When CaCe3S4 (Cmmm, no. 65) is calculated with PET-OMat-S (machine-learned potential), the bulk modulus is 67 GPa. We ran PBEsol on Sr2Mg2BiSb (I4mm, no. 107) (1 + 1 superlattice) and found that its formation energy from the elements is -0.70 eV/atom. When ZrTaSiGe3 (Pmm2, no. 25) (2 + 2 superlattice) is calculated with HSE06, the N(E) within ~0.4 eV of EF is 0.387 states/eV per atom. We ran r2SCAN+D3(BJ) on ZrVTe4 (P-3m1, no. 164) (2 + 2 superlattice) and found that its formation energy from the elements is -0.72 eV/atom. We ran BEEF-vdW on a nanosheet of SnAsSe3 (two layers, parallel, Se over Se) and found that its N(E) within ~0.2 eV of EF is 0.605 states/eV per atom and its bilayer binding energy is 0.168 J m-2. When Mn2Co4SiGe (P4/mmm, no. 123) (1 + 1 superlattice) is calculated with LDA, the atomic volume is 10.7 Å^3/atom. When Zr4C3S (Cmmm) is calculated with SevenNet-0 (machine-learned potential), the Hill shear modulus is 121.1 GPa, the VRH Young's modulus is 306.7 GPa, the max. Γ phonon freq. (computed cell) is 563.2 cm⁻¹, the Poisson's ratio from the Hill-averaged bulk and shear moduli is 0.267, the longitudinal sound speed in the polycrystalline material is 7.766 km/s and the transverse elastic wave velocity in the polycrystal is 4.380 km/s. When SnSi4C (Cm, no. 8) is calculated with HSE06, the theoretical band gap Eg is 0.00 eV.